First-principles data

With HSE12s, we obtain for a (10-10)-oriented film of Sc2Co3Al (thickness ≈ 9 Å, indices referred to the ordered cell, Ir substituted for the outermost Co) (remark: doubtful) an E_vac − EF of 3.6 eV.

With r2SCAN+rVV10, we obtain for the (001) surface of Co4CuSe8 [F-43m] (4.9 Å film) an E_vac − EF of 5.1 eV.

Calculations on the Ti2InN(11-20) surface [#160] (6.1 Å thick) with HISS yield an E_vac − EF of 3.5 eV.

Calculations on the (11-20) surface of TaMo5 [P-3m1] (8.9 Å film) with BEEF-vdW yield an E_vac − EF of 4.8 eV.

Calculations on the (010) surface of ZrAuGa [Pnma] (8.0 Å film) with HISS yield an E_vac − EF of 4.2 eV.

Calculations on the (100) surface of SrRhGa3 [I4mm] (6.5 Å film) with WC yield an E_vac − EF of 3.6 eV.

Calculations on the SrZrPI(11-20) surface [#160] (6.0 Å thick) with DFT-HSE06 (remark: doubtful: this k-mesh is coarse for a metal) yield an E_vac − EF of 2.3 eV.

Calculations on a (110)-oriented film of RuPt3 (≈10-Å-thick layer, film plane {100} in the underlying cubic frame, outermost Pt exchanged for Au) with DFT-r2SCAN (remark: doubtful) yield an E_vac − EF of 5.2 eV.

With DFT (LDA), we obtain for the Ca2BiS(11-20) surface [#166] (4.0 Å thick) an E_vac − EF of 3.3 eV.

Calculations on the Fe3PtNi3(100) surface [#107] (6.4 Å thick) with r2SCAN+rVV10 (remark: doubtful: the cell's symmetry or starting geometry may have kept it from a lower structure) yield an E_vac − EF of 4.4 eV.

Calculations on the VO2(110) surface [#87] (14.1 Å thick) with DFT (LDA) yield an E_vac − EF of 5.7 eV. As measured, VO2 (P21/c) has a work function of 4.81 eV.

Calculations on the Sc2TiB6(10-10) surface [#191] (4.6 Å thick) with DFT-r2SCAN yield an E_vac − EF of 4.0 eV.